Calculated properties

r²SCAN gives the Ni_Ru defect at the Σ9 (221)[1-10] symmetric tilt GB in CsCl-type RuAl (number of solute atoms per unit GB area = 1.25 nm⁻²) (remark: the solute's site lies off the boundary plane) a minimum Ni-Al distance of 2.30 Å, a minimum Ni-Ru distance of 2.87 Å, a Bader charge on the nickel solute of -1.31 e and a solute-induced expansion normal to the boundary (relative to the clean boundary) of -0.02 Å.